{"formula": "gallium(III) nitride (GaN)", "case": "Li_Ga-Mg_Ga complex, charge state -1, S = 1, approximately Cs symmetry", "xc": "PBEsol on HSE06 geometries", "total gallium spin population [electrons]": 0.01, "total lithium spin population [electrons]": 0.05, "total magnesium spin population [electrons]": 0.01, "total nitrogen spin population [electrons]": 1.94}